First-principles data

DFT (PBEsol) gives P21/c Hf0.5Zr0.5O2 with 12.5% of the cations replaced by B, charge-balanced by O vacancies at 3.12% site concentration (stress-free, one quasi-random Hf14Zr14B4O62 cell) (remark: not checked against measurements) a smallest of the three pseudocubic lattice parameters of 5.125 Å, an intermediate pseudocubic lattice constant of 5.148 Å and a long-axis lattice parameter of the pseudocubic cell of 5.279 Å.
DFT (PBEsol) gives polar o-ZrO2 with 6.25% of the cations replaced by Sc and 1.56% of the O sites left vacant as compensation (clamped to the polar phase's (111) plane at -1% biaxial strain, in its own lowest orientation, one quasi-random Zr30Sc2O63 cell) (remark: not checked against measurements) a smallest of the three pseudocubic lattice parameters of 5.035 Å, an intermediate pseudocubic lattice constant of 5.066 Å and a long-axis lattice parameter of the pseudocubic cell of 5.221 Å.
DFT (PBEsol) gives antipolar Pbca ZrO2 co-doped with 6.25% Al and 3.12% Ce on the cation sublattice and charge-compensated by 1.56% vacancies on the O sublattice (stress-free, one quasi-random Zr29Al2CeO63 cell) (remark: not checked against measurements) a smallest of the three pseudocubic lattice parameters of 5.028 Å, an intermediate pseudocubic lattice constant of 5.074 Å and a long-axis lattice parameter of the pseudocubic cell of 5.223 Å.
r2SCAN+rVV10 predicts that antipolar Pbca HfO2 co-doped with 12.5% V on the cation sublattice and 6.25% N on the anion sublattice (stress-free, one quasi-random Hf28V4O60N4 cell) (remark: not checked against measurements) has a smallest of the three pseudocubic lattice parameters of 4.950 Å, an intermediate pseudocubic lattice constant of 5.026 Å and a long-axis lattice parameter of the pseudocubic cell of 5.183 Å.